We ran r2SCAN meta-GGA on InAuLi2 (F-43m, no. 216) and found that its unscreened Drude plasma frequency ħω_p is 7.57 eV, its energy of the lowest-lying plasmon is 3.08 eV, its transparency bandwidth above the plasmon resonance is 0.00 eV, its plasmonic figure of merit −ε′/ε″ at 633 nm is 4.4, its α_s (opaque sample) is 17 % and its visible light transmittance of a 10 nm film is 61 %.
We ran r2SCAN+rVV10 on BiCdSrBaAs (Cmc21, no. 36) and found that its electron band mass is 0.13 m_e.